{"compound": "Rb5P4", "space_group": "C2/m", "method": "r2SCAN+rVV10", "shortest P–P distance [Å]": 2.18, "minimum rubidium–phosphorus bond distance d_min [Å]": 3.40}
{"compound": "IrFeCaGe2", "space_group": "No. 119", "method": "r2SCAN", "minimum iron–germanium bond distance d_min [Å]": 2.45, "minimum iridium–germanium bond distance d_min [Å]": 2.45, "minimum calcium–germanium bond distance d_min [Å]": 3.13}
{"compound": "AgRh2Ca8", "space_group": "No. 8", "method": "r2SCAN", "minimum calcium–rhodium bond distance d_min [Å]": 2.89, "minimum calcium–silver bond distance d_min [Å]": 3.16}
{"compound": "Ga2Au2Mg3", "space_group": "No. 65", "method": "r2SCAN", "shortest Ga–Ga distance [Å]": 2.48, "minimum gold–gallium bond distance d_min [Å]": 2.75, "minimum magnesium–gallium bond distance d_min [Å]": 2.86, "shortest Mg–Mg distance [Å]": 2.94}
{"compound": "Zr4PrLa3O14", "space_group": "No. 166", "method": "r2SCAN", "minimum zirconium–oxygen bond distance d_min [Å]": 2.10, "minimum lanthanum–oxygen bond distance d_min [Å]": 2.34, "minimum praseodymium–oxygen bond distance d_min [Å]": 2.34}
{"compound": "Zn8AuCu4", "space_group": "No. 139", "method": "r2SCAN", "shortest Cu–Cu distance [Å]": 2.47, "minimum copper–zinc bond distance d_min [Å]": 2.47, "minimum gold–zinc bond distance d_min [Å]": 2.86}
{"compound": "RhMn3Ti4", "space_group": "No. 47", "method": "r2SCAN", "minimum titanium–manganese bond distance d_min [Å]": 2.53, "minimum titanium–rhodium bond distance d_min [Å]": 2.63}
{"compound": "In2Pd5Ca", "space_group": "No. 71", "method": "r2SCAN", "minimum palladium–indium bond distance d_min [Å]": 2.66, "minimum calcium–palladium bond distance d_min [Å]": 2.89}